{"compound": "Cu3Au-type Mn3Rh", "system": "(110) surface, outermost layer MnRh, subsurface 2 Mn and, on the other side, outermost layer 2 Mn, subsurface MnRh", "method": "r²SCAN", "surface energy γ̄ (mean of top and bottom surfaces) [J m⁻²]": 1.98, "tensile surface stress averaged over both faces and all in-plane directions [N/m]": 1.1}
{"compound": "tetragonal LaAuBi2", "space_group": "P4/nmm", "system": "(100) surface, outermost layer LaAuBi2, subsurface LaAuBi2", "method": "r²SCAN+rVV10", "direction-averaged surface stress (tensile positive) [N/m]": 0.0}